Simulation summary

At the DFT-PBE level, Na1 S2 Yb1 in R-3m, No. 166 shows a spin moment at the Yb site of 0.52 μ_B.

Measurements on YbAs (Fm-3m) find an ordered moment of 0.82 μB (for Yb). At the r2SCANh level, NaCl-type ytterbium arsenide shows a spin moment at the Yb site of 0.50 μ_B.

According to revPBE+D3, spinel Yb2CdS4 has a spin moment at the Yb site of 0.48 μ_B.